Calculated properties

Calculations on a (0001)-oriented surface of PbGeO3 (lead metagermanate) (space group #148) (against: CdTe) with band alignment (HSE06, as a correction to r2SCAN+rVV10) yield a barrier height for electron injection from CdTe (HSE06) of 2.82 eV, a HSE06 VBO for holes coming from CdTe of -0.53 eV and a minimum band offset relative to CdTe (HSE06) of -0.53 eV.